Calculated properties

Task: estimate the PBEsol result for SrSe₂ [C2/c, No. 15].
Answer: arithmetic mean of the Voigt and Reuss shear moduli 17.16 GPa, Hill-averaged Young's modulus 45.16 GPa, VRH Poisson's ratio 0.316, polycrystalline longitudinal sound velocity 3.626 km/s, polycrystalline shear wave velocity 1.883 km/s and θD from elastic constants 206.4 K

Q: What does PET-OMat-S (machine-learned potential) give for In₂Li₂YCa [P3̄m1, No. 164]?
A: The arithmetic mean of the Voigt and Reuss shear moduli is 17.92 GPa, the Hill-averaged Young's modulus is 45.12 GPa, the C11 is 67.12 GPa, the C12 is 21.87 GPa, the C13 is 16.78 GPa and the C33 is 43.38 GPa.

Q: What does HSE06+D3(BJ) give for C₁₄H₃₀Cl₂N₄O₈ [P1, No. 1]?
A: The computed lowest direct bandgap is 6.190 eV.

Q: What does r2SCAN give for LiYCu4 [F-43m]?
A: The V/N is 15 Å3/atom.

Q: What does MACE-MPA-0 (machine-learned potential) give for Cs2MnF2Br4 [I4/mmm] (remark: without LO-TO splitting)?
A: The highest optical phonon frequency at Γ is 605 cm⁻¹.

Task: estimate the r2SCAN result for Ni₂PdPtFe₆ [P4mm, No. 99] (-3% biaxial strain in the (001) plane).
Answer: net spin moment 1.9 Bohr magnetons per atom

Q: What does rigid-ion Morse (force field) give for Gd2Zr2O7 [C2/m]?
A: The lowest ω_opt(Γ) (< 0 if imaginary) is 38.05 cm⁻¹.

Q: What does r2SCAN give for ordered Ta₃W₀.₅Mo₀.₅ [I4/mmm, No. 139] (+1% biaxial strain in the (110) plane)?
A: The strain component in the direction normal to (110) is -1.192 %.

Q: What does PBEsol give for SnZn₂SiSb₄ [I4̄, No. 82]?
A: The V/N is 29 Å3/atom.

Task: estimate the r2SCAN result for Sn₉Si₂C [P3m1, No. 156] (-1.6% uniaxial strain along [1-100]).
Answer: computed electronic band gap 0.0 eV

Q: What does BLYP give for Ni₆TiGe [P4/mmm, No. 123]?
A: The heat of formation is -0.3 eV/atom.

Task: estimate the BEEF-vdW result for NiMnSi₄ [P4/mmm, No. 123].
Answer: V/N 13 Å3/atom

Task: estimate the r2SCAN result for ZrGeO4 [I41/a] (-1% biaxial strain in the (001) plane).
Answer: strain component in the direction normal to (001) 0.899 %

Q: What does r2SCAN+rVV10 give for Pb₂SrBa₃O₆ [P3̄m1, No. 164]?
A: The V/N is 20 Å3/atom.

Q: What does B1WC give for SnPbTe₂ [C2/m, No. 12]?
A: The computed electronic band gap is 0.9 eV.

Q: What does PBEsol give for RbPH [P1, No. 1] (on the lattice of CsPH)?
A: The computed lowest direct bandgap is 1.833 eV.